Calculated properties

With HSE, we obtain for orthorhombic ordered InTe<sub>0.5</sub>S<sub>0.5</sub> (110) in Pmn2<sub>1</sub>, orthorhombic (6.3 Å thick) a theoretical E<sub>g</sub> (direct) of 2.285 eV.

With HSE, we obtain for the neutral Ta vacancy in trigonal TaPtS<sub>2</sub>Se<sub>2</sub> in P3m1, trigonal (calculated in a cell of 24 atoms) a N(E) within ~0.4 eV of E<sub>F</sub> of 0.183 states/eV per atom.

With HSE, we obtain for the (0001) surface of Bi3Se3O in P63/m (9.0 Å film) a work function Φ of 4.14 eV.

Calculations on tetragonal Mo<sub>2</sub>RuCu in P4mm, tetragonal with r²SCAN yield a N(E) within ~0.2 eV of E<sub>F</sub> of 0.945 states/eV per atom and an average v<sub>F</sub> of 2.698 10⁵ m/s.

With r²SCAN, we obtain for CdMgHg2S3Se in Pm a Hg–neighbour distance averaged over the 4 closest atoms of 2.586 Å and a Mg–neighbour distance averaged over the 4 closest atoms of 2.498 Å.

With GGA-PBEsol, we obtain for a neutral Ti vacancy (site 1 of 3) in MgTi5Ni6 in C2/m (24-atom cell, from the pure elements) a formation energy of 0.92 eV.

Calculations on a Te dopant on an As site (next to 4 In) in triclinic In<sub>4</sub>Ga<sub>3</sub>As<sub>3</sub>Sb<sub>4</sub> in P1, triclinic (1 of 6 replaced) with HSE (remark: doubtful: it includes the strain energy of another functional's geometry) yield a substitutional energy of 0.56 eV.

Calculations on tetragonal ScFe<sub>4</sub>Ga<sub>4</sub>Al<sub>4</sub> in I4/mmm, tetragonal with GGA-PBEsol yield a N(E) within ~0.4 eV of E<sub>F</sub> of 0.575 states/eV per atom, a spin polarization near the Fermi level of -23.98 %, a Hill-averaged shear modulus G<sub>H</sub> of 85.32 GPa, a Young's modulus (Voigt–Reuss–Hill average) of 211.5 GPa, a c<sub>11</sub> of 265.0 GPa and a c<sub>12</sub> of 67.53 GPa.